First-principles data

| Compound | Case | Functional | Remark | Binding energy of the complex (positive means attraction) for Fermi energy at the valence band edge [eV] |
|---|---|---|---|---|
| tetragonal rutile SnO2 | zinc–zinc complex (ZnSn–ZnSn) | HSE06 | the host may rearrange around Zn_Sn–Zn_Sn(+2); the host may rearrange around Zn_Sn(+2) | 1.05 |